First-principles data

Within PBEsol on HSE06 geometries, Ga on Mg's site in MgO (Fm-3m) (charge 0, spin 1/2, about Oh symmetry, nucleus: O with 6 Mg at 2.10 to 2.11 Å, 4.71 Å from the atom with the most spin, mean of 24 alike) (remark: this charge is never the stable one) is found to have a ¹⁷O isotropic hyperfine coupling constant of -9.29 MHz, a ¹⁷O dipolar hyperfine coupling T (A∥ = a_iso + 2T) of -0.19 MHz, an oxygen-17 quadrupole coupling constant (QCC) of 0.09 MHz and a spin-up minus spin-down electron count in the atom's Voronoi cell of 0.003 electrons.
Within HSE, a defect pair of scandium on the hafnium site and nitrogen on the oxygen site in hafnium oxide (HfO₂) (Pca2₁) (charge +3, spin 1/2, on the O site with 3 Hf at a mean 2.10 Å, about C1 symmetry, nucleus: O with 4 Hf at 2.11 to 2.34 Å, 3.61 Å from the atom with the most spin) (remark: the electron may be partly the host's own) is found to have a ¹⁷O isotropic hyperfine coupling constant of -3.22 MHz, a ¹⁷O dipolar hyperfine coupling T (A∥ = a_iso + 2T) of -1.59 MHz, an oxygen-17 quadrupole coupling constant (QCC) of 0.93 MHz, an EFG asymmetry parameter η of 0.57, a spin-up minus spin-down electron count in the atom's Voronoi cell of 0.009 electrons and a site-projected net spin of p character (PAW sphere) of 0.007 electrons.
Within r2SCAN on HSE06 geometries, vanadium (V, which isn't a vacancy) on Hf's site in HfSiO4 (I41/amd) (charge -1, spin 1, about Cs symmetry, nucleus: O with 1 Si at 1.59 Å and 1 Hf at 2.00 Å, 2.7 Å from the atom with the most spin) (remark: in a test radical the isotropic part was over 25% off the all-electron value) is found to have a ¹⁷O isotropic hyperfine coupling constant of -8.22 MHz and a ¹⁷O dipolar hyperfine coupling T (A∥ = a_iso + 2T) of -1.93 MHz.
O on P's site next to a vacancy of In in zinc-blende InP (F-43m) (charge -1, spin 1/2, about Cs symmetry, nucleus: O with 3 In at 2.18 Å, part of the defect, 4.82 Å from the atom with the most spin) was studied in DD-PBE0 on HSE06 geometries, where its ¹⁷O isotropic hyperfine coupling constant equals 0.31 MHz, its ¹⁷O dipolar hyperfine coupling T (A∥ = a_iso + 2T) equals -0.13 MHz, its oxygen-17 quadrupole coupling constant (QCC) equals 7.09 MHz and its spin-up minus spin-down electron count in the atom's Voronoi cell equals 0.001 electrons.
Zn on Ge's site in rutile GeO2 (P42/mnm) (charge +1, spin 3/2, about C2h symmetry, nucleus: O with 2 Ge at 1.93 to 1.95 Å and 1 Zn at 2.06 Å, with the most spin, mean of 2 alike) was studied in HSE, where its ¹⁷O isotropic hyperfine coupling constant equals -17.1 MHz, its ¹⁷O dipolar hyperfine coupling T (A∥ = a_iso + 2T) equals -41.6 MHz, its oxygen-17 quadrupole coupling constant (QCC) equals -11.9 MHz, its EFG asymmetry parameter η equals 0.59, its spin-up minus spin-down electron count in the atom's Voronoi cell equals 0.819 electrons and its integrated s spin density inside the atomic PAW sphere equals 0.012 electrons.
A defect pair of magnesium on the aluminum site and gallium on the aluminum site in α-alumina (charge +1, spin 1, about C1 symmetry, nucleus: O with 3 Al at 1.88 to 2.06 Å and 1 Mg at 2.34 Å, with the most spin) was studied in DD-PBE0 on HSE06 geometries, where its ¹⁷O isotropic hyperfine coupling constant equals -28.0 MHz, its ¹⁷O dipolar hyperfine coupling T (A∥ = a_iso + 2T) equals -61.0 MHz, its oxygen-17 quadrupole coupling constant (QCC) equals -13.6 MHz and its spin-up minus spin-down electron count in the atom's Voronoi cell equals 0.789 electrons.
A defect pair of niobium on the zirconium site and lanthanum on the zirconium site in monoclinic zirconia (charge -1, spin 1/2, about C1 symmetry, nucleus: O with 3 Zr at 2.08 to 2.35 Å, 1 Nb at 2.25 Å and 1 O at 2.39 Å, 2.25 Å from the atom with the most spin) was studied in PBEsol on HSE06 geometries, where its ¹⁷O isotropic hyperfine coupling constant equals 0.49 MHz, its ¹⁷O dipolar hyperfine coupling T (A∥ = a_iso + 2T) equals -3.04 MHz and its spin-up minus spin-down electron count in the atom's Voronoi cell equals 0.030 electrons.
Platinum on the hafnium site in ordered Hf₀.₅Zr₀.₅O₂ (Pc) (polar orthorhombic phase, Hf and Zr in alternate (001) planes, charge +1, spin 1/2, about C1 symmetry, nucleus: O with 1 Pt at 1.92 Å, 1 Zr at 2.38 Å and 1 Hf at 2.43 Å, with the most spin) was studied in PBEsol on HSE06 geometries, where its ¹⁷O isotropic hyperfine coupling constant equals -19.0 MHz, its ¹⁷O dipolar hyperfine coupling T (A∥ = a_iso + 2T) equals -65.8 MHz, its oxygen-17 quadrupole coupling constant (QCC) equals 7.72 MHz and its spin-up minus spin-down electron count in the atom's Voronoi cell equals 0.434 electrons.
Within HSE, a defect pair of a copper interstitial and tin on the silicon site in low quartz (silica) (charge +2, spin 1/2, about C1 symmetry, nucleus: O with 2 Si at 1.62 to 1.65 Å, 2.58 Å from the atom with the most spin) is found to have a ¹⁷O isotropic hyperfine coupling constant of -8.54 MHz, a ¹⁷O dipolar hyperfine coupling T (A∥ = a_iso + 2T) of -2.31 MHz, an oxygen-17 quadrupole coupling constant (QCC) of -4.89 MHz, an EFG asymmetry parameter η of 0.73, a spin-up minus spin-down electron count in the atom's Voronoi cell of 0.010 electrons and an integrated s spin density inside the atomic PAW sphere of 0.001 electrons.
Within PBEsol on HSE06 geometries, zinc on the lanthanum site in hexagonal lanthanum oxide (charge +1, spin 1, about Cs symmetry, nucleus: O with 5 La at 2.70 to 2.78 Å and 4 O at 2.95 to 3.11 Å, with the most spin, mean of 2 alike) (remark: a lower, rearranged state exists) is found to have a ¹⁷O isotropic hyperfine coupling constant of -9.85 MHz, a ¹⁷O dipolar hyperfine coupling T (A∥ = a_iso + 2T) of -40.0 MHz, an oxygen-17 quadrupole coupling constant (QCC) of -9.49 MHz and a spin-up minus spin-down electron count in the atom's Voronoi cell of 0.580 electrons.
Within r2SCAN on HSE06 geometries, a defect pair of indium on the tin site and indium on the tin site in cassiterite (tin dioxide) (charge -1, spin 1/2, about Cs symmetry, nucleus: O with 1 Sn at 2.12 Å and 2 In at 2.21 to 2.25 Å, with the most spin) (remark: in a test radical the isotropic part was over 25% off the all-electron value) is found to have a ¹⁷O isotropic hyperfine coupling constant of -83.5 MHz and a ¹⁷O dipolar hyperfine coupling T (A∥ = a_iso + 2T) of -108 MHz.
Within PBEsol on HSE06 geometries, titanium on the yttrium site in cubic yttrium oxide (charge +2, spin 1/2, on the Y site with 6 O at a mean 2.28 Å, about C1 symmetry, nucleus: O with 4 Y at 2.21 to 2.38 Å, 2.75 Å from the atom with the most spin) is found to have a ¹⁷O isotropic hyperfine coupling constant of -10.6 MHz, a ¹⁷O dipolar hyperfine coupling T (A∥ = a_iso + 2T) of -20.6 MHz and a spin-up minus spin-down electron count in the atom's Voronoi cell of 0.134 electrons.
Within r2SCAN on HSE06 geometries, technetium on the titanium site in rutile titanium dioxide (charge +1, spin 1, about C2 symmetry, nucleus: O with 2 Ti at 1.95 to 1.96 Å and 1 Tc at 1.99 Å, 1.99 Å from the atom with the most spin, mean of 2 alike) (remark: in a test radical the isotropic part was over 25% off the all-electron value) is found to have a ¹⁷O isotropic hyperfine coupling constant of -4.84 MHz and a ¹⁷O dipolar hyperfine coupling T (A∥ = a_iso + 2T) of 3.28 MHz.
Within r2SCAN on HSE06 geometries, a defect pair of a zinc-on-gallium antisite and tungsten on the indium site in IGZO (InGaZnO₄) (P2/m) (Ga and Zn ordered in rows, charge 0, spin 1, on the In site with 6 O at a mean 2.19 Å, about Cs symmetry, nucleus: O with 1 W at 2.03 Å, 1 Zn at 2.05 Å and 2 In at 2.19 to 2.24 Å, 2.03 Å from the atom with the most spin, mean of 2 alike) (remark: sensitive to the k-mesh; in a test radical the isotropic part was over 25% off the all-electron value) is found to have a ¹⁷O isotropic hyperfine coupling constant of -4.98 MHz and a ¹⁷O dipolar hyperfine coupling T (A∥ = a_iso + 2T) of -2.47 MHz.
A defect pair of magnesium on the gallium site and magnesium on the gallium site in beta-gallium oxide (C2/m) (charge +1, spin 3/2, on the Ga site with 6 O at a mean 2.00 Å and the Ga site with 6 O at a mean 2.00 Å, about C1 symmetry, nucleus: O with 2 Ga at 1.91 to 2.12 Å and 1 Mg at 2.15 Å, with the most spin) was studied in PBEsol on HSE06 geometries, where its ¹⁷O isotropic hyperfine coupling constant equals -7.58 MHz, its ¹⁷O dipolar hyperfine coupling T (A∥ = a_iso + 2T) equals -27.8 MHz, its oxygen-17 quadrupole coupling constant (QCC) equals -7.37 MHz and its spin-up minus spin-down electron count in the atom's Voronoi cell equals 0.574 electrons.